Simulation summary

Compound & Case & Theory & Remark & Result \\
\hline
amorphous HfO2 with 6.7 OH per nm² & reaction O-H* + HfCl4 → O-HfCl3* + HCl at a full inhibitor layer of 1-hexyne (bound by BuCCH + OH* → C6H9* + H2O; 5.0 per nm²), less one molecule per cell,, 1.19 nm² cell, gas at 10 Pa & transition-state theory on r²SCAN+rVV10 & not checked against measurements; from a constrained structure, not a true saddle; one patch of a glass that a learned potential made; the true top may be higher; with estimated vibrations & k$_{B}$ T² d ln k/dT for the reaction from the adsorbed state at 250 °C 0.09 eV; log10 of the attempt frequency for reaction from the adsorbed state in s⁻¹ at 250 °C 11.4; common logarithm of the forward reaction rate coefficient (per second, from the adsorbed state) at 250 °C 10.5; log10 of the reaction probability per impingement at T = 250 °C -1.4 \\
bare W(110) & reaction Mo(cht)(CO)3 → Mo(cht)(CO)2* + CO* (Mo(cht)(CO)3 = tricarbonyl(cycloheptatriene)molybdenum) at a full inhibitor layer of butanethiol (bound by BuSH → C4H9S* + ½ H2; 6.1 per nm²), 1.48 nm² cell & r²SCAN+rVV10 & not checked against measurements; from a constrained structure, not a true saddle; its electronic state is in doubt; the inhibitors move aside, over an unknown barrier & activation energy from the adsorbed state 8.01 eV \\
clean TiN(100) surface & reaction Ru(tmm)(CO)3 → Ru(tmm)(CO)2* + CO* (Ru(tmm)(CO)3 = tricarbonyl(trimethylenemethane)ruthenium) at a full inhibitor layer of p-toluidine (bound by toluidine → C7H8N* + ½ H2; 5.6 per nm²), less one molecule per cell,, 1.78 nm² cell, gas at 10 Pa & transition-state theory on rev-vdW-DF2//r²SCAN+rVV10 & not checked against measurements; from a constrained structure, not a true saddle; its electronic state is in doubt; with estimated vibrations & k$_{B}$ T² d ln k/dT for the reaction from the adsorbed state at 250 °C 5.02 eV; common logarithm of the forward reaction rate coefficient (per second, from the adsorbed state) at 250 °C -37.1 \\
bare Ru(0001) & reaction Hf(NMe2)4 → C8H23HfN4* + H* (by C-H scission; Hf(NMe2)4 = tetrakis(dimethylamido)hafnium) at a full inhibitor layer of CF3C2H4SH (bound by CF3C2H4SH → C3H4SF3* + ½ H2; 5.7 per nm²), 1.57 nm² cell, gas at 10 Pa & transition-state theory on r²SCAN+rVV10 & not checked against measurements; a surface atom is drawn up, over an unknown barrier; from a constrained structure, not a true saddle; the final products' energy is unknown; with estimated vibrations & log10 of the site-normalized net reaction rate in s⁻¹ at 150 °C, with competing channels neglected -61.5; log10 of the site-normalized net reaction rate in s⁻¹ at 250 °C, with competing channels neglected -51.1; log10 of the site-normalized net reaction rate in s⁻¹ at 350 °C, with competing channels neglected -43.9 \\